We ran r2SCAN on BaNbO₂N (space group P4mm) (temp. 300 K) and found that its frequency ω at which the normalized cumulative κL of 100 nm grains reaches 50% is 136 cm-1 and its frequency ω at which the normalized cumulative κL of 100 nm grains reaches 90% is 360 cm-1.

When Ba₂OTe (space group P4/nmm) (temp. 600 K) is calculated with r2SCAN+rVV10, the frequency ω at which the normalized cumulative κL of 100 nm grains reaches 50% is 50 cm-1 and the frequency ω at which the normalized cumulative κL of 100 nm grains reaches 90% is 135 cm-1.

When SbTeI (space group C2/m) (temp. 600 K) is calculated with r2SCAN+rVV10, the frequency ω at which the normalized cumulative κL of 100 nm grains reaches 50% is 33 cm-1 and the frequency ω at which the normalized cumulative κL of 100 nm grains reaches 90% is 123 cm-1.

We ran r2SCAN+U on BiMnO(AsO₄) (space group P-1) (temp. 300 K) and found that its frequency ω at which the normalized cumulative κL of 100 nm grains reaches 50% is 48 cm-1 and its frequency ω at which the normalized cumulative κL of 100 nm grains reaches 90% is 191 cm-1.

We ran r2SCAN+U on Ba₂CoNbO₆ (space group I4/mmm) (temp. 600 K) and found that its frequency ω at which the normalized cumulative κL of 100 nm grains reaches 50% is 109 cm-1 and its frequency ω at which the normalized cumulative κL of 100 nm grains reaches 90% is 296 cm-1.

When LiInF₄ (space group Pbcn) (temp. 300 K) is calculated with r2SCAN, the frequency ω at which the normalized cumulative κL of 100 nm grains reaches 50% is 70 cm-1 and the frequency ω at which the normalized cumulative κL of 100 nm grains reaches 90% is 201 cm-1.

We ran r2SCAN on Sr₂GaNbO₆ (space group C2/m) (temp. 300 K) and found that its frequency ω at which the normalized cumulative κL of 100 nm grains reaches 50% is 156 cm-1 and its frequency ω at which the normalized cumulative κL of 100 nm grains reaches 90% is 356 cm-1.

When VO(OH)2 (space group C2/c) (at 600 K) is calculated with r2SCAN+U+rVV10, the frequency ω at which the normalized cumulative κL of 100 nm grains reaches 50% is 131 cm-1 and the frequency ω at which the normalized cumulative κL of 100 nm grains reaches 90% is 496 cm-1.

We ran r2SCAN on TlIO4 (space group I41/a) (at 300 K) and found that its frequency ω at which the normalized cumulative κL of 100 nm grains reaches 50% is 28 cm-1 and its frequency ω at which the normalized cumulative κL of 100 nm grains reaches 90% is 134 cm-1.

We ran r2SCAN on half-Heusler TbPtSb (temp. 600 K) and found that its frequency ω at which the normalized cumulative κL of 100 nm grains reaches 50% is 64 cm-1 and its frequency ω at which the normalized cumulative κL of 100 nm grains reaches 90% is 146 cm-1.

When Mg₂NiO₃ (space group P-3m1) (temp. 300 K) is calculated with r2SCAN+U, the frequency ω at which the normalized cumulative κL of 100 nm grains reaches 50% is 208 cm-1 and the frequency ω at which the normalized cumulative κL of 100 nm grains reaches 90% is 403 cm-1.

We ran r2SCAN on KV₅Se₈ (space group Cm) (temp. 300 K) and found that its frequency ω at which the normalized cumulative κL of 100 nm grains reaches 50% is 50 cm-1 and its frequency ω at which the normalized cumulative κL of 100 nm grains reaches 90% is 114 cm-1.

We ran r2SCAN on Ac₂BiIrO₈ (space group P-1) (temp. 600 K) and found that its frequency ω at which the normalized cumulative κL of 100 nm grains reaches 50% is 55 cm-1 and its frequency ω at which the normalized cumulative κL of 100 nm grains reaches 90% is 205 cm-1.

We ran r2SCAN+U on double perovskite La₂CoMnO₆ (space group P2₁/c) (temp. 300 K) and found that its frequency ω at which the normalized cumulative κL of 100 nm grains reaches 50% is 68 cm-1 and its frequency ω at which the normalized cumulative κL of 100 nm grains reaches 90% is 268 cm-1.

When CuMnO₃ (space group P-1) (temp. 300 K) is calculated with r2SCAN+U, the frequency ω at which the normalized cumulative κL of 100 nm grains reaches 50% is 111 cm-1 and the frequency ω at which the normalized cumulative κL of 100 nm grains reaches 90% is 275 cm-1.

We ran r2SCAN+rVV10 on Mg₂Ga₂Se₂S₃ (space group P-3m1) (temp. 600 K) and found that its frequency ω at which the normalized cumulative κL of 100 nm grains reaches 50% is 75 cm-1 and its frequency ω at which the normalized cumulative κL of 100 nm grains reaches 90% is 148 cm-1.

We ran r2SCAN on SrWON₂ (space group Pca2₁) (temp. 300 K) and found that its frequency ω at which the normalized cumulative κL of 100 nm grains reaches 50% is 91 cm-1 and its frequency ω at which the normalized cumulative κL of 100 nm grains reaches 90% is 375 cm-1.

When Mn₅SnO₁₂ (space group C2/m) (temp. 300 K) is calculated with r2SCAN+U+rVV10, the frequency ω at which the normalized cumulative κL of 100 nm grains reaches 50% is 171 cm-1 and the frequency ω at which the normalized cumulative κL of 100 nm grains reaches 90% is 328 cm-1.

When Ta₂O₅ (space group Cmcm) (temp. 600 K) is calculated with r2SCAN, the frequency ω at which the normalized cumulative κL of 100 nm grains reaches 50% is 66 cm-1 and the frequency ω at which the normalized cumulative κL of 100 nm grains reaches 90% is 402 cm-1.

We ran r2SCAN on CrN (space group P6₃/mmc) (temp. 300 K) and found that its frequency ω at which the normalized cumulative κL of 100 nm grains reaches 50% is 203 cm-1 and its frequency ω at which the normalized cumulative κL of 100 nm grains reaches 90% is 334 cm-1.

When K₃P₁₁ (space group Pbcn) (temp. 300 K) is calculated with r2SCAN+rVV10, the frequency ω at which the normalized cumulative κL of 100 nm grains reaches 50% is 25 cm-1 and the frequency ω at which the normalized cumulative κL of 100 nm grains reaches 90% is 57 cm-1.

We ran r2SCAN on Ba₄La₂RuSbO₁₂ (space group C2/m) (temp. 300 K) and found that its frequency ω at which the normalized cumulative κL of 100 nm grains reaches 50% is 82 cm-1 and its frequency ω at which the normalized cumulative κL of 100 nm grains reaches 90% is 273 cm-1.

We ran r2SCAN on ZnGaAsS (space group R3m) (temp. 600 K) and found that its frequency ω at which the normalized cumulative κL of 100 nm grains reaches 50% is 68 cm-1 and its frequency ω at which the normalized cumulative κL of 100 nm grains reaches 90% is 121 cm-1.

When YBi₂O₄Cl (space group P4/mmm) (temp. 300 K) is calculated with r2SCAN, the frequency ω at which the normalized cumulative κL of 100 nm grains reaches 50% is 76 cm-1 and the frequency ω at which the normalized cumulative κL of 100 nm grains reaches 90% is 327 cm-1.